Bis(ethylbenzene)molybdenum adsorbed on chlorinated monoclinic HfO₂(1̄11) slab with a terminal Cl density of 2.3 nm⁻² and a bridging Cl density of 6.9 nm⁻² (at a gas pressure of 10 Pa, in a 1.31 nm² simulation cell) was studied in transition-state theory on rev-vdW-DF2//r2SCAN+rVV10 (remark: not checked against measurements; an electron probably moves on adsorption; includes the strain of a crowded layer), where its base-10 logarithm of the equilibrium fractional coverage of the intact adsorbate at 250 °C, without reactions equals -6.4. Within transition-state theory on r2SCAN+rVV10, the reaction Ru(tmm)(CO)3 → Ru(tmm)(CO)2* + CO (Ru(tmm)(CO)3 = tricarbonyl(trimethylenemethane)ruthenium) at a full inhibitor layer of (dimethylamino)dimethyl(3,3,3-trifluoropropyl)silane (bound by SiMe2(C2H4CF3)(NMe2) + H* → SiC5H10F3* + C2H7N; 2.1 per nm²), less one molecule per cell, on amorphous SiO2 with 4.1 OH per nm² (1.45 nm² cell, gas at 10 Pa) (remark: not checked against measurements; one patch of a glass that a learned potential made; the slab has a lower form; with estimated vibrations) is found to have a log10 of the net rate per site in s⁻¹ at 150 °C, ignoring competing reactions of -16.0, a log10 of the net rate per site in s⁻¹ at 250 °C, ignoring competing reactions of -13.2 and a log10 of the net rate per site in s⁻¹ at 350 °C, ignoring competing reactions of -11.4.